Simulation summary

According to r²SCAN, tetragonal SrRu$_{2}$Ge$_{2}$ [No. 139] has a DOS near E$_{F}$ (about ±0.4 eV) of 0.451 states/eV per atom. According to GGA-PBEsol, a (1 1 1) slab of cubic CuSn$_{2}$ [No. 225] (18.5 Å thick film) has a WF of 4.24 eV. At the vdW-DF2 level, a (11$\bar{2}$0) slab of rhombohedral Sr$_{3}$Ni$_{3}$Ga$_{4}$ [No. 160] (20.5 Å thick film) shows a WF of 3.30 eV. At the r2SCAN+D3(BJ) level, a neutral S-on-Pt antisite (site 2 of 4) in Pt4S4Se3Te [Pm] (24-atom cell) shows an average outward displacement of the defect's nearest neighbors of 0.087 Å and a displacement d$_{max}$ of the most displaced host atom of 0.153 Å. At the r2SCAN+D4 level, a neutral native arsenic interstitial (As$_\text{i}$) in monoclinic In$_{2}$AlAs$_{3}$ [No. 4] (48-atom supercell) shows a theoretical largest energy gap near the Fermi level of 0.825 eV and a theoretical energy gap between occupied and unoccupied states of 0.000 eV. At the r2SCAN+SOC level, tin at the phosphorus position (Sn$_\text{P}$) in trigonal GaBPSb [No. 156] (1-in-9 replacement) (remark: doubtful) shows a ΔE$_{sub}$ of 2.22 eV. According to DFT-LDA, tetragonal NbMoWCrN$_{2}$ [No. 99] has a DOS near E$_{F}$ (about ±0.4 eV) of 0.559 states/eV per atom, a spin polarisation near the Fermi level of 23.19 % and a largest atomic spin magnetic moment of 1.589 μB. At the MACE-MPA-0 (machine-learned potential) level, a neutral niobium vacancy (V$_\text{Nb}$) (site 4 of 5) in tetragonal TiNb$_{14}$Al [No. 123] (32-atom host supercell, chemical potentials taken from the elemental phases) shows a formation energy E$_{f}$ of 2.29 eV. According to r²SCAN, carbon at the oxygen position (C$_\text{O}$) (next to 2 Ga and 1 Ir) in tetragonal IrGaO$_{4}$ [No. 109] (with 6.25% carbon) has a unit cell dimension a of 6.386 Å, a c-axis length of 6.164 Å and a per-atom volume change ΔV/V$_{0}$ of 1.957 %. At the r²SCAN level, ruthenium at the aluminum position (Ru$_\text{Al}$) in aluminum nitride (AlN) (1-in-36 replacement) shows a theoretical largest energy gap near the Fermi level of 1.543 eV and a theoretical energy gap between occupied and unoccupied states of 0.000 eV. Measurements on undoped AlN (2H, P63mc) find a band gap of 6.2 eV (direct). According to r²SCAN, monoclinic Rb$_{2}$KAg$_{3}$C$_{6}$ [No. 12] has a K–neighbour distance averaged over the 8 closest atoms of 3.145 Å and a Rb–neighbour distance averaged over the 8 closest atoms of 3.210 Å. At the r²SCAN level, tin at the silicon position (Sn$_\text{Si}$) (site 4 of 4) in orthorhombic Ti$_{3}$Mo$_{2}$Si$_{3}$ [No. 38] (with 8.33% tin) shows a DOS near E$_{F}$ (about ±0.4 eV) of 0.681 states/eV per atom.